Simulation summary

With r²SCAN+U, we obtain for Gd2U14O31 (Fmm2) an average volume per atom of 14.0 Å³/atom. With r²SCAN, we obtain for EuSO₄ (Cmcm) a formation energy of -2.35 eV/atom. With r²SCANh, we obtain for Li₅Cu₃S₄ (P3m1) a theoretical Eg^dir of 2.42 eV, a ρ_calc of 3.51 g cm⁻³ and a formation energy with respect to competing phases of 58 meV/atom. Calculations on Ta₈HgSe (P4mm) with r²SCAN+rVV10 yield an average volume per atom of 18.7 Å³/atom. Calculations on AgHgVO₄ (Cmcm) with r²SCAN yield a formation energy of -1.43 eV/atom. Calculations on KNbS₂ (P6₃/mmc) with HSE06 yield a theoretical energy band gap of 1.09 eV. Calculations on LaEu₂Pt₇B₂ (R3̄m) with r²SCAN yield a ρ_calc of 14.73 g cm⁻³, a formation energy with respect to competing phases of 23 meV/atom, a cohesive energy (E_coh) of 5.98 eV/atom and a density of states at the Fermi level of 0.39 per eV per atom. Calculations on U₃Ir₄Ge₄ (Immm) with r²SCAN yield a ρ_calc of 14.08 g cm⁻³, a cohesive energy (E_coh) of 6.17 eV/atom and a density of states at the Fermi level of 0.529 per eV per atom. With r²SCAN+rVV10, we obtain for RbBeP (Pmn21) a modulus of rigidity of 13 GPa and a Young's modulus E of 35 GPa. With r²SCAN+U+V, we obtain for Fe₂ClF₅ (Imm2) (element: Fe) a mean Hubbard parameter U from r2SCAN linear-response calculations of 4.87 eV and a mean linear-response V (metal–ligand, r2SCAN) of 1.03 eV. With r²SCAN+rVV10, we obtain for ordered K₁.₂₅Na₀.₇₅PtAs₂ (Amm2) an average volume per atom of 21.7 Å³/atom. Calculations on KCuO (Cmcm) with PBE yield a formation energy of -0.98 eV/atom. With r²SCAN+rVV10, we obtain for ordered CsI₀.₈Br₀.₂ (Imm2) a formation energy of -1.83 eV/atom. With PBE, we obtain for HfMo2B6 (P6/mmm) an average volume per atom of 9.2 Å³/atom. Calculations on LiTlO2 (I41/amd) with HSE06 yield a theoretical energy band gap of 1.24 eV. With a test of r²SCAN+U's magnetic order (no splitting calculated), we obtain for Ca₂FeO₃Cl (P4/nmm) a HSE06 mean altermagnetic band splitting of 0.000 eV.